Calculations on an O atom (neighbours Zn at 1.96 Å (which has 4 O), Zn at 1.98 Å (4 O), In at 2.19 Å (6 O), In at 2.22 Å (4 O); 2.51 Å from the defect) at an O vacancy (charge 0; the missing O was bonded to 2 In and 1 Zn; nearest metals In at 1.6 Å, In at 1.7 Å, Zn at 2.2 Å, Ga at 3.2 Å and Zn at 3.3 Å) in a-InGaZnO₄ (low density, 5.24 g/cc) (1 eV broadening, energy scale calibrated to ZnO's measured peak) with r2SCAN with half a core hole (remark: such values missed their lab check; a learned potential made the glass) yield an onset of the O K-edge absorption (where the cross-section reaches 0.25 Mb) of 531.39 eV, a centroid of the O K-edge absorption (over 528 to 548 eV) of 538.48 eV, a peak energy of the O K-edge absorption (1st of 3 peaks) of 533.8 eV, a peak energy of the O K-edge absorption (2nd of 3 peaks) of 538.1 eV and a peak energy of the O K-edge absorption (3rd of 3 peaks) of 539.8 eV.